Computed values

hexagonal Zn₂PCl (No. 187) by r²SCAN → theoretical density 4.045 g/cc, mean distance to the closest neighbouring atom 2.442 Å, cell parameter a 4.230 Å, lattice parameter c 5.223 Å, mean Cl-site bond distance (CN = 5) 2.510 Å
orthorhombic In₂TeS (No. 43) by LDA (remark: doubtful: it includes the strain energy of another functional's geometry) → configurational energy (Pmn21 ordering taken as zero) -10.72 meV/atom
rhombohedral HgPbSeTe (No. 160) by PET-OMat-S (machine-learned potential) (remark: without LO-TO splitting) → highest phonon wavenumber at q = 0 (without LO–TO splitting) 122 cm^-1
2H-WTe₂ by r2SCAN+rVV10 → cell parameter a 3.545 Å, lattice parameter c 14.24 Å, theoretical density 9.406 g/cc, mean distance to the closest neighbouring atom 2.726 Å; vs measured: WTe2 (orthorhombic, Pmn21): density = 9.43 g/cm³ (298 K)
hcp Ag (No. 194), -0.75% (0001) biaxial strain by EAM (force field) → total energy per atom referenced to zero strain 1.232 meV/atom, half-trace of the in-plane stress tensor (compression negative) -1.527 GPa
cubic TiGe (No. 216), at the lattice parameters of SnGe by LDA → Poisson's ratio from the Hill-averaged bulk and shear moduli 0.456, longitudinal acoustic velocity (polycrystalline average) 3.217 km s⁻¹, S-wave velocity of the polycrystalline material 0.919 km s⁻¹, Debye temperature from elastic constants 103.7 K
cubic Ni₄N (No. 215) by r²SCAN → N(E) within ~0.2 eV of EF 0.852 states/eV per atom
LiSbF6 (R-3) by PBEsol → average volume per atom 13 Å3/atom
tetragonal CuAgRbBr₄ (No. 119) by PET-OMat-S (machine-learned potential) → formation energy -0.8 eV/atom
Ta3NbC4 (C2/m), +1.6% uniaxial strain along [010], other dimensions held by r²SCAN → mean distance to the closest neighbouring atom 2.232 Å, min. Ta–1NN distance 2.226 Å, longest Ta bond length in the first coordination shell 2.252 Å
monoclinic GeSi₅N₈ (No. 6), +2% uniaxial strain parallel to [100] by PET-OMat-S (machine-learned potential) → total energy per atom referenced to zero strain 3.736 meV/atom, σ (uniaxial, tension positive) 5.567 GPa
monoclinic GeSi₅ (No. 10) by LDA → hole effective mass (harmonic mean over directions) 0.199 m_e